| Crystal | Space group | Theory | Calculated energy gap [eV] |
|---|---|---|---|
| TcN | Im-3 | r²SCAN | 0.00 |